Calculated properties

amorphous InGaZnO4 of low density (5.24 g/cm³), In atom (bonded to 6 O; to 5 O without the defect; 2.45 Å from the defect) at interstitial H (charge +1; as a hydroxyl; nearest metals In at 2.4 Å, In at 2.6 Å, Ga at 2.9 Å, Ga at 3.0 Å and Zn at 3.2 Å) / HSE06 on r²SCAN geometries (remark: such values missed their lab check, which had only other elements; a learned potential made the glass) / ¹¹⁵In quadrupole coupling C_Q (eQV_zz/h): 222 MHz
amorphous In-Ga-Zn oxide (In:Ga:Zn = 4:1:1), In atom (bonded to 6 O at 2.07 to 2.43 Å), defect-free, quenched sample 1 / r2SCAN (remark: such values missed their lab check, which had only other elements; a learned potential made the glass) / ¹¹⁵In quadrupole coupling C_Q (eQV_zz/h): 258 MHz / asymmetry parameter of the nuclear quadrupole interaction: 0.88